Computed values

According to r²SCAN, the (11-22) VCrCo2Si2 surface (space group No. 189) has a surface energy of 2.24 J/m2.

At the r²SCAN level, the (11-3) MgCrS2 surface (space group No. 15) shows a surface energy of 0.42 J/m2.